First-principles data

GeSi₃Ti₄ (space group P2/m, #10) / LDA / near-Fermi-level density of states (DOS, window half-width ≈ 0.2 eV): 0.519 states/eV per atom